Calculated properties

SrLaSi4 (I-4m2, no. 119), neutral Sr vacancy, 30-atom cell
functional: vdW-DF3-opt2
electronic density of states near the Fermi level (within about 0.4 eV): 0.321 states/eV per atom

Cu3SbSe4 (P-43m, no. 215), P incorporated on the Se sublattice, 1 in 16
functional: vdW-DF3-opt1
electronic density of states near the Fermi level (within about 0.4 eV): 0.459 states/eV per atom

Ti2TaRu4Al (R3m, no. 160)
functional: HSE03
electronic density of states near the Fermi level (within about 0.4 eV): 0.069 states/eV per atom

MgSn2O3 (Pmmn)
functional: r2SCAN+D3(BJ)
lattice parameter a: 3.782 Å
unit-cell edge length b: 11.37 Å
unit-cell parameter c: 4.760 Å

silicon disulfide (P21/c, no. 14)
functional: B1WC
calculated largest spacing between adjacent energy levels near the Fermi level: 4.080 eV
calculated energy gap between occupied and unoccupied states: 4.080 eV

Sc6Ag5Sn (Immm), (001) surface, 21.7 Å film
functional: r2SCAN+D3(BJ)
electronic density of states near the Fermi level (within about 0.2 eV): 0.820 states/eV per atom

Zn3V2O8 (R-3m)
functional: GGA-PBEsol
electron band mass: 3.76 m₀

Ga4Al4N5As3 (Cm), neutral Al vacancy (next to 4 N), 32-atom cell, from the pure elements
functional: r2SCAN meta-GGA
remark: doubtful: a label or description may not fit the structure that was computed
formation energy E_f: 0.98 eV

MgInBr3 (010) surface (Pnma, no. 62), 5.9 Å film
functional: HSE06 hybrid DFT
electron affinity: 2.60 eV

Nb2VO6 (P42/mnm), neutral O vacancy (site 2 of 2), 36-atom cell
functional: HSEsol
remark: not the ground state
net spin magnetisation per cell: 8 Bohr magnetons
max. atomic spin moment ms: 2.039 Bohr magnetons

SrCa5S6 (010) surface (C2/m, no. 12), 18.1 Å film
functional: vdW-DF3-opt1
electron affinity: 2.82 eV

CoAg3Cu2 (C2/m, no. 12)
functional: EAM (force field)
incompressibility: 122 GPa

Zr4N (Pm-3m), neutral N vacancy, 40-atom cell, N-rich
functional: r2SCAN meta-GGA
formation energy E_f: 4.21 eV

V3Mo4 (100) surface (I4/mmm, no. 139), 4.6 Å film
functional: GGA-PBEsol
electronic density of states near the Fermi level (within about 0.2 eV): 1.229 states/eV per atom

Ba2Ga3Sn5 (P-4m2, no. 115), neutral Ba vacancy, 30-atom cell, from the pure elements
functional: r2SCAN+SOC
remark: doubtful: it includes the strain energy of another functional's geometry
formation energy E_f: 2.75 eV

Cd6STe5 (C222, no. 21), Se incorporated on the Te sublattice (site 1 of 3), 1 in 20
functional: PET-OMat-S (machine-learned potential)
substitution energy: -0.28 eV

CuNi3Sn2Sb (Cm, no. 8), neutral Ni-on-Sn antisite (6-fold site), 35-atom cell
functional: r2SCAN meta-GGA
electronic density of states near the Fermi level (within about 0.4 eV): 0.558 states/eV per atom

Hf3TiSe8 (P-3m1, no. 164), neutral Hf vacancy (site 2 of 2), 36-atom cell, from the pure elements
functional: PET-OMAD-S+D3(BJ) (machine-learned potential)
formation energy E_f: 6.92 eV

Hf3TaN4 (Pmm2, no. 25), Zr incorporated on the Hf sublattice (site 2 of 3), 1 in 12
functional: PET-OMat-S (machine-learned potential)
substitution energy: -0.02 eV

PdCu4Zn5 (110) surface (P4/mmm, no. 123), 4.2 Å film
functional: r2SCAN meta-GGA
average distance from each atom to its closest neighbor: 2.529 Å
minimum interatomic distance: 2.520 Å

Hf2ZrNbN4 (Pmm2, no. 25), neutral Nb-on-Zr antisite, 32-atom cell, from the pure elements
functional: GGA-PBEsol
formation energy E_f: 1.44 eV

CdSn3Se4 (10-10) surface (R-3m, no. 166), 4.8 Å film
functional: DFT-LDA
calculated band-gap energy: 0.56 eV

Ca2Cu4Zn3Al (P-4m2, no. 115)
functional: r2SCAN meta-GGA
lattice parameter a: 4.083 Å
unit-cell parameter c: 10.41 Å

Yb2CoNi3Si4 (C222, no. 21)
functional: MACE-MPA-0 (machine-learned potential)
incompressibility: 107 GPa